Computed values

When orthorhombic Br3Cs2F2IRu [Fmm2] is calculated with hybrid DFT (HSE06) (remark: doubtful: the cell and its end members may not have kept one structure), the energy relative to the composition-weighted average of Cs$_2$RuF$_2$Br$_4$ and Cs$_2$RuF$_2$I$_4$ in their I4/mmm forms is 4.220 meV per atom.